Simulation summary

The reaction O-H* + HfCl4 → O-HfCl3* + HCl at a full inhibitor layer of trichloro(propyl)silane (bound by Si(nPr)Cl3 + H* → SiC3H7Cl2* + HCl; 2.5 per nm²), less one molecule per cell, on amorphous HfO2 with 6.7 OH per nm² (1.19 nm² cell, gas at 10 Pa) was studied in transition-state theory on r²SCAN+rVV10 (remark: not checked against measurements; one patch of a glass that a learned potential made; with estimated vibrations), where its log10(net TOF / s⁻¹) at 150 °C, without competing reactions equals 2.0, its log10(net TOF / s⁻¹) at 250 °C, without competing reactions equals 3.8 and its log10(net TOF / s⁻¹) at 350 °C, without competing reactions equals 4.1.